{"compound": "Heusler ZrAu2In", "system": "neutral vacant In site, cell size N_atoms = 32", "method": "DFT (r2SCAN)", "mean radial displacement of the defect's first coordination shell (positive outward) [Å]": -0.327, "largest displacement of a host atom [Å]": 0.327}
{"compound": "tetragonal Sr2Pd4GeAs3", "space_group": "P-4m2, #115", "system": "neutral vacant Pd site (site 3 of 3), cell size N_atoms = 30", "method": "DFT (r2SCAN)", "mean radial displacement of the defect's first coordination shell (positive outward) [Å]": -0.059, "largest displacement of a host atom [Å]": 0.158}
{"compound": "tetragonal ScFe4Si2", "space_group": "P42/mnm, #136", "system": "neutral Fe on the Si site, cell size N_atoms = 28", "method": "DFT (PBEsol)", "mean radial displacement of the defect's first coordination shell (positive outward) [Å]": -0.026, "largest displacement of a host atom [Å]": 0.072}
{"compound": "tetragonal LaY2InO", "space_group": "P4/mmm, #123", "system": "neutral La on the In site, cell size N_atoms = 30", "method": "DFT (r2SCAN)", "mean radial displacement of the defect's first coordination shell (positive outward) [Å]": 0.031, "largest displacement of a host atom [Å]": 0.247}
{"compound": "tetragonal Mn3Pd12Sb", "space_group": "P4/mmm, #123", "system": "neutral vacant Pd site (site 4 of 5), cell size N_atoms = 32", "method": "DFT (PBEsol)", "mean radial displacement of the defect's first coordination shell (positive outward) [Å]": -0.040, "largest displacement of a host atom [Å]": 0.090}
{"compound": "orthorhombic Mg2Pt5Au", "space_group": "Pbam, #55", "system": "neutral Mg on the Pt site (site 2 of 3), cell size N_atoms = 32", "method": "DFT (r2SCAN)", "mean radial displacement of the defect's first coordination shell (positive outward) [Å]": 0.009, "largest displacement of a host atom [Å]": 0.111}
{"compound": "cubic NbRhCu4", "space_group": "F-43m, #216", "system": "neutral vacant Cu site, cell size N_atoms = 24", "method": "DFT (r2SCAN)", "mean radial displacement of the defect's first coordination shell (positive outward) [Å]": -0.142, "largest displacement of a host atom [Å]": 0.169}
{"compound": "tetragonal Cr3B2", "space_group": "P4/mbm, #127", "system": "neutral Cr on the B site, cell size N_atoms = 30", "method": "DFT (r2SCAN)", "remark": "doubtful: the result may have an error that comes from the set-up or the analysis", "mean radial displacement of the defect's first coordination shell (positive outward) [Å]": 0.081}
{"compound": "Ga2Al3", "space_group": "R-3m", "system": "neutral Al vacancy (next to 9 Al and 3 Ga), 65-atom cell", "method": "DFT (PBEsol)", "mean radial displacement of the defect's first coordination shell (positive outward) [Å]": -0.058, "largest displacement of a host atom [Å]": 0.108}
{"compound": "tetragonal MgRh2In", "space_group": "P4/mmm, #123", "system": "neutral vacant In site, cell size N_atoms = 32", "method": "DFT (r2SCAN)", "mean radial displacement of the defect's first coordination shell (positive outward) [Å]": -0.029, "largest displacement of a host atom [Å]": 0.068}
{"compound": "MnCo2Ga4", "space_group": "P4/mmm", "system": "neutral Co vacancy (12-fold site), 28-atom cell", "method": "DFT (PBEsol)", "mean radial displacement of the defect's first coordination shell (positive outward) [Å]": -0.015, "largest displacement of a host atom [Å]": 0.037}
{"compound": "orthorhombic Na3BrI2", "space_group": "Immm, #71", "system": "neutral vacant Na site (site 2 of 2), cell size N_atoms = 30", "method": "DFT (r2SCAN)", "mean radial displacement of the defect's first coordination shell (positive outward) [Å]": 0.041, "largest displacement of a host atom [Å]": 0.181}
{"compound": "orthorhombic Ti3SnC", "space_group": "Cmcm, #63", "system": "neutral vacant C site, cell size N_atoms = 30", "method": "DFT (r2SCAN)", "mean radial displacement of the defect's first coordination shell (positive outward) [Å]": 0.039, "largest displacement of a host atom [Å]": 0.100}
{"compound": "monoclinic Y3Sc2AlN6", "space_group": "C2/m, #12", "system": "neutral Sc on the Y site (site 2 of 2), cell size N_atoms = 36", "method": "DFT (r2SCAN)", "mean radial displacement of the defect's first coordination shell (positive outward) [Å]": -0.084, "largest displacement of a host atom [Å]": 0.171}
{"compound": "orthorhombic In8P5As2Sb", "space_group": "Amm2, #38", "system": "neutral vacant P site (site 1 of 2), cell size N_atoms = 32", "method": "DFT (r2SCAN)", "mean radial displacement of the defect's first coordination shell (positive outward) [Å]": -0.169, "largest displacement of a host atom [Å]": 0.218}
{"compound": "rhombohedral PtNi3O6", "space_group": "R3, #146", "system": "neutral Pt on the Ni site (site 3 of 3), cell size N_atoms = 40", "method": "DFT (r2SCAN)", "mean radial displacement of the defect's first coordination shell (positive outward) [Å]": -0.023, "largest displacement of a host atom [Å]": 0.111}
{"compound": "monoclinic Cs2Tl3Br5", "space_group": "C2/m, #12", "system": "neutral vacant Tl site (6-fold site), cell size N_atoms = 30", "method": "DFT (r2SCAN)", "mean radial displacement of the defect's first coordination shell (positive outward) [Å]": 0.183, "largest displacement of a host atom [Å]": 0.404}
{"compound": "trigonal Ti2Ru2NiAl", "space_group": "P3m1, #156", "system": "neutral vacant Al site, cell size N_atoms = 36", "method": "DFT (r2SCAN)", "mean radial displacement of the defect's first coordination shell (positive outward) [Å]": -0.013, "largest displacement of a host atom [Å]": 0.044}
{"compound": "rhombohedral Mg4RhPd2Ag", "space_group": "R-3m, #166", "system": "neutral Mg on the Ag site, cell size N_atoms = 32", "method": "DFT (r2SCAN)", "mean radial displacement of the defect's first coordination shell (positive outward) [Å]": 0.014, "largest displacement of a host atom [Å]": 0.063}
{"compound": "tetragonal BaAu2SnSb", "space_group": "I-4m2, #119", "system": "neutral vacant Sn site, cell size N_atoms = 25", "method": "DFT (r2SCAN)", "mean radial displacement of the defect's first coordination shell (positive outward) [Å]": 0.161, "largest displacement of a host atom [Å]": 0.172}
{"compound": "BaSO4", "space_group": "Pnma", "system": "neutral O vacancy (site 2 of 3), 48-atom cell", "method": "DFT (r2SCAN)", "mean radial displacement of the defect's first coordination shell (positive outward) [Å]": -0.164, "largest displacement of a host atom [Å]": 0.180}
{"compound": "Y2Ir3NiAl4", "space_group": "P-4m2", "system": "neutral Ni-on-Y antisite, 30-atom cell", "method": "DFT (r2SCAN)", "mean radial displacement of the defect's first coordination shell (positive outward) [Å]": -0.029, "largest displacement of a host atom [Å]": 0.143}
{"compound": "orthorhombic CaLa2Zn", "space_group": "Immm, #71", "system": "neutral La on the Zn site, cell size N_atoms = 36", "method": "DFT (PBEsol)", "mean radial displacement of the defect's first coordination shell (positive outward) [Å]": 0.132, "largest displacement of a host atom [Å]": 0.299}
{"compound": "monoclinic In3Ga2As4Sb", "space_group": "Cm, #8", "system": "neutral vacant As site (site 3 of 4), cell size N_atoms = 30", "method": "DFT (r2SCAN)", "mean radial displacement of the defect's first coordination shell (positive outward) [Å]": -0.225, "largest displacement of a host atom [Å]": 0.651}
{"compound": "tetragonal Ca5Pd4Au", "space_group": "P4/mmm, #123", "system": "neutral Ca on the Pd site (next to 8 Ca and 6 Pd), cell size N_atoms = 40", "method": "DFT (r2SCAN)", "mean radial displacement of the defect's first coordination shell (positive outward) [Å]": 0.096, "largest displacement of a host atom [Å]": 0.291}
{"compound": "orthorhombic ZrRuAl", "space_group": "Cmcm, #63", "system": "neutral vacant Ru site, cell size N_atoms = 36", "method": "DFT (r2SCAN)", "mean radial displacement of the defect's first coordination shell (positive outward) [Å]": 0.031, "largest displacement of a host atom [Å]": 0.104}
{"compound": "PuB2C", "space_group": "R-3m", "system": "neutral B vacancy, 24-atom cell", "method": "DFT (PBEsol)", "remark": "doubtful: the result may have an error that comes from the set-up or the analysis", "mean radial displacement of the defect's first coordination shell (positive outward) [Å]": -0.176}
{"compound": "LaYBi2", "space_group": "R-3m", "system": "neutral Y-on-La antisite, 28-atom cell", "method": "DFT (r2SCAN)", "mean radial displacement of the defect's first coordination shell (positive outward) [Å]": -0.071, "largest displacement of a host atom [Å]": 0.073}
{"compound": "tetragonal Mo2CoNi", "space_group": "P4/mmm, #123", "system": "neutral vacant Co site, cell size N_atoms = 32", "method": "DFT (r2SCAN)", "mean radial displacement of the defect's first coordination shell (positive outward) [Å]": -0.009, "largest displacement of a host atom [Å]": 0.083}
{"compound": "tetragonal TiCo2Ni", "space_group": "P4/mmm, #123", "system": "neutral vacant Ni site, cell size N_atoms = 32", "method": "DFT (r2SCAN)", "remark": "doubtful", "mean radial displacement of the defect's first coordination shell (positive outward) [Å]": -0.020, "largest displacement of a host atom [Å]": 0.048}
{"compound": "monoclinic Zr2Ti6Si7Ge", "space_group": "Cm, #8", "system": "neutral vacant Ti site (site 4 of 5), cell size N_atoms = 32", "method": "DFT (r2SCAN)", "mean radial displacement of the defect's first coordination shell (positive outward) [Å]": -0.050, "largest displacement of a host atom [Å]": 0.077}
{"compound": "hexagonal KCuS", "space_group": "P63/mmc, #194", "system": "neutral Cu on the S site, cell size N_atoms = 24", "method": "DFT (r2SCAN)", "mean radial displacement of the defect's first coordination shell (positive outward) [Å]": 0.117, "largest displacement of a host atom [Å]": 0.117}